Computed values

Formula  Symmetry  Case  Theory  Remark  Result
amorphous In-Ga-Zn oxide (In:Ga:Zn = 5:1:3)  -  O atom (neighbours Zn at 2.01 Å (which has 4 O), In at 2.13 Å (5 O), In at 2.15 Å (5 O), Zn at 2.16 Å (4 O); 2.31 Å from the defect) at an O vacancy (charge +2; the missing O was bonded to 2 In, 1 Ga and 1 Zn; nearest metals In at 2.3 Å, In at 2.3 Å, Zn at 2.5 Å, Ga at 2.9 Å and In at 3.3 Å)  LAK on r²SCAN geometries  such values missed their lab check; a learned potential made the glass; the structure isn't a minimum in HSE06; includes a lasting rearrangement of the glass; the sign means little, as η is near 1  oxygen-17 quadrupolar coupling C_Q 1.89 MHz; electric field gradient asymmetry parameter 0.84
AlCl adlayer on the Co(0001) surface  -  lateral cell area: 0.85 nm²  rev-vdW-DF2  not checked against measurements  E_ads per adsorbate at 1.2 nm⁻² (average, negative = bound) -2.66 eV; E_ads per adsorbate at 5.9 nm⁻² (average, negative = bound) -2.81 eV; E_ads per adsorbate at 7.1 nm⁻² (average, negative = bound) -2.83 eV; E_ads per adsorbate at 8.2 nm⁻² (average, negative = bound) -2.83 eV; E_ads per adsorbate at 9.4 nm⁻² (average, negative = bound) -2.83 eV; E_ads per adsorbate at 10.6 nm⁻² (average, negative = bound) -2.64 eV
gas-phase dissociation FeCp(SiH3)(CO)⁻ → Fe(SiH3)(CO)⁻ + Cp  -  -  ωB97M-V//ωB97X-D3(BJ)  not checked against measurements; the double hybrid and the other functionals disagree; spin-contaminated  D(0 K) 3.48 eV
gas-phase ion-pair formation e⁻ + MgEt(NH2) → Mg(NH2)⁻ + C2H5⁺ + e⁻  -  -  ωB97M-V//ωB97X-D3(BJ)  not checked against measurements  0 K thermochemical limit for the reaction 9.43 eV
the gas-phase dissociative electron attachment e⁻ + CHF2CHF → CHF2⁻ + CHF  -  parent molecule: 1,2,2-trifluoroethyl radical  CCSD(T)//ωB97X-D3(BJ)  not checked against measurements  0 K thermochemical limit for the reaction 2.98 eV
SiGe (F-43m) with B on 1.56% of the Ge sites (3.7×10²⁰ cm⁻³)  -  ordered alloy, periodic array of neutral dopants, at the undoped r2SCAN lattice, no spin-orbit coupling  LAK on r²SCAN geometries  the same calculation in HSE06 missed its lab check  theoretical band-gap change ΔEg for jellium hole doping of the pure host to the same carrier concentration 0.007 eV; hole optical effective mass (undoped host, same hole concentration, jellium background) 0.314 m0; unscreened plasma energy Ep of the host crystal with the same hole density compensated by jellium instead of dopant ions 1.27 eV
gas-phase dissociative electron attachment e⁻ + GeH3(tBu) → GeH3 + tBu⁻  -  -  CCSD(T)//ωB97X-D3(BJ)  not checked against measurements  0 K thermochemical limit for the reaction 3.05 eV
CH2CNH_ads → CH2CN_ads + H_ads on silicon-terminated CoSi2(111)  -  -  harmonic transition-state theory on r²SCAN+rVV10//rev-vdW-DF2  the same calculation in rev-vdW-DF2 missed its lab check on barriers  log10 of the forward rate constant in s⁻¹ at 200 °C -3.4; log10 of the forward rate constant in s⁻¹ at 300 °C -0.5; log10 of the forward rate constant in s⁻¹ at 400 °C 1.5; log₁₀(k_−1/s⁻¹), reverse step, per site with θ = 1 for each reacting adsorbate, T = 300 °C 2.4; log10 of the reaction probability per gas-surface collision at 300 °C 0.0
monoclinic HfO2  -  complex of a vacancy on the O sublattice and a Sn-on-Hf substitution, charge +1, spin 1/2, on the O site with 3 Hf at a mean 2.08 Å, about C1 symmetry, nucleus: O with 3 Hf at 2.14 to 2.21 Å and 1 Sn at 2.18 Å, 2.18 Å from the atom with the most spin  HSE06 hybrid DFT  this charge is never the stable one  smallest-magnitude principal value of the ¹⁷O hyperfine tensor -53.5 MHz; principal component of A(¹⁷O) with the second-largest magnitude -53.7 MHz; ¹⁷O HFC principal value Aii (greatest in magnitude) -94.9 MHz; core spin-polarisation contribution to A_iso(¹⁷O) 10.8 MHz
gas-phase reaction W(OMe)5 → WH(OMe)4 + HCHO  -  -  transition-state theory on r²SCAN-D4//PBE0-D3(BJ)  not checked against measurements; the saddle lies below the separated products; the functionals disagree widely  log10 of the first-order rate coefficient at the high-pressure limit, in s⁻¹, at 200 °C -4.3; log10 of the first-order rate coefficient at the high-pressure limit, in s⁻¹, at 300 °C -1.3; log10 of the first-order rate coefficient at the high-pressure limit, in s⁻¹, at 400 °C 0.8
delta-ZrH2  -  r2SCAN-relaxed structure  r²SCAN + Boltzmann transport with a constant mean free path  not checked against measurements; the lattice has imaginary phonons at 295 K in one or more functionals  relative resistivity change in a transverse magnetic field (orbital effect, averaged over three axes, B times mean free path of 100 T nm) 0.53 %; relative resistivity change in a transverse magnetic field (orbital effect, averaged over three axes, B times mean free path of 1000 T nm) 29 %; longitudinal orbital magnetoresistance Δρ/ρ at Bℓ = 100 T nm, averaged over three axes 0.36 %; longitudinal orbital magnetoresistance Δρ/ρ at Bℓ = 1000 T nm, averaged over three axes 13 %
H2O adsorbed at the Si-terminated (011) face of MnP-structured RhSi, with axes b < a < c  -  -  detailed balance with unit sticking on RPBE//rev-vdW-DF2  the same calculation in rev-vdW-DF2 missed its lab check on binding energies  log10(k_des/s⁻¹) at 200 °C 13.2; log10(k_des/s⁻¹) at 300 °C 13.5; log10(k_des/s⁻¹) at 400 °C 13.7
cubic Au  No. 225  freestanding 1.19 nm (111) film, [1-21] transport, 5 ML slab, 300 K  PBEsol on rescaled r²SCAN geometries  not checked against measurements  conductance per unit width in the ballistic limit 13.1 G₀/nm; ballistic conductance per unit cross-sectional area 0.863 ×10¹⁵ S/m²; ballistic G/A as a fraction of the bulk value 0.977; bulk-normalized conductivity (CRTA, same τ as bulk) 0.970
amorphous In-Ga-Zn-O (In:Ga:Zn = 4:2:3)  -  O atom (bonded to 1 In and 2 Zn; to 2 In and 2 Zn without the defect; 3.50 Å from the defect) at an O vacancy (charge 0; the missing O was bonded to 1 In, 1 Ga and 1 Zn; nearest metals In at 1.4 Å, Zn at 1.9 Å, Zn at 2.7 Å, Ga at 3.1 Å and In at 3.4 Å)  HSE06 on r²SCAN geometries  such values missed their lab check; a learned potential made the glass  oxygen-17 quadrupolar coupling C_Q 3.10 MHz
zinc-blende GaP  F-43m  Ru on Ga's site, net spin 2 μB at charge -1 and 3 μB at charge -2  DD-r²SCAN  the spin is unsure; such values missed their lab check  ΔE_rel at q = -1, initial geometry q = -2 0.17 eV; S (q = -1, from the q = -2 geometry) 8.3; ħΩ (charge -1, -1/-2 configuration coordinate) 19 meV; ΔE_rel at q = -2, initial geometry q = -1 0.17 eV; S (q = -2, from the q = -1 geometry) 8.1; ħΩ (charge -2, -1/-2 configuration coordinate) 19 meV
bare rutile SnO2(110)  -  etch step CHF3(g) → CF2 (near the surface, with no covalent bond to it) + F (on 1 Sn) + H (on 1 O) (CHF3 breaking its C-F bond), 1.29 nm² cell  r²SCAN+rVV10  sensitive to the slab's thickness  fluorine–carbon separation in the transition state for the bond that breaks 1.97 Å; lower-bound value of the transition structure's imaginary frequency 278 cm⁻¹